Q: What does TASK give for Be2 F5 Rb1 (space group C2, #5)?
A: The calculated min. direct gap minus Eg (TASK mGGA) is 0.00 eV.

Q: What does TASK give for tetragonal silver mercuric iodide?
A: The calculated min. direct gap minus Eg (TASK mGGA) is 0.00 eV.